1. tetragonal TiS2 (I41/amd, no. 141), Zr_Ti, 1 in every 8 substituted: GFN1-xTB (tight binding) computed largest gap near E_F 0.284 eV, computed energy separation between the highest filled and lowest empty states 0.284 eV [expt.: undoped TiS2 (CdI2 type, P-3m1): band gap 0.3 eV (single crystal)]
2. rhombohedral CrIr2Pd (R-3m, no. 166), (11-20) surface plane, 6.7 Å thick film: PET-OMat-S (machine-learned potential) surface energy per unit area 2.39 J m-2
3. tetragonal Pt4Pd3Sb (I4/mmm, no. 139): DFT-PBEsol c33 264.3 GPa, c44 75.47 GPa, Poisson's ratio (Voigt–Reuss–Hill average) 0.394, polycrystalline longitudinal sound velocity 4.230 km s⁻¹, transverse sound velocity v_t of the polycrystalline aggregate 1.772 km s⁻¹, Debye characteristic temperature from elastic data 239.8 K
4. tetragonal FrLiMgTe2 (I-4m2, no. 119), (100) surface plane, 13.9 Å thick film: HISS ionization potential (IP) 5.39 eV
5. monoclinic LiSbS (P21/m, no. 11): DFT-PBEsol mean atomic volume 22.6 Å^3/atom
6. tetragonal Nb5Au2 (I4/mmm, no. 139), neutral V_Nb (next to 14 Nb), supercell of 35 atoms: DFT (r2SCAN) average nearest-neighbor outward relaxation at the defect site -0.004 Å, maximum host-atom displacement 0.079 Å
7. CdHgZn2Se4 (Pm), neutral Se vacancy (next to 1 Cd, 2 Hg and 1 Zn), 32-atom cell: rev-vdW-DF2 computed largest gap near E_F 1.210 eV, computed energy separation between the highest filled and lowest empty states 1.210 eV
8. Mg2Y3Au3In (Amm2), (010) surface, 6.5 Å film: DFT-PBEsol vacuum work function 3.36 eV